B2CS (space group I-42d)
functional: r2SCAN
formation energy from the elements: -0.26 eV per atom

PbZr$_{3}$C (space group Cmcm, orthorhombic), biaxially strained by -1.6% in the (010) plane
functional: r2SCAN
cell volume per atom: 19.4 A^3/atom

Mn$_{3}$CrMo$_{4}$ (space group P4/mmm, tetragonal), biaxially strained by +2% in the (001) plane
functional: r2SCAN
remark: doubtful
a: 3.094 Å
unit-cell parameter c: 11.97 Å
calculated density: 8.701 g cm⁻³
average nearest-neighbour interatomic distance: 2.640 Å
smallest first-neighbour distance of chromium: 2.623 Å
distance from chromium to the furthest atom in its first coordination sphere: 2.623 Å

Ga$_{2}$B$_{2}$P$_{3}$Sb (space group R3m, rhombohedral), biaxially strained by +1.5% in the (0001) plane
functional: PBEsol
hole effective mass (harmonic mean over directions): 0.223 mₑ
energy relative to the unstrained structure: 5.361 meV atom⁻¹
average in-plane normal stress (+ tensile, − compressive): 3.253 GPa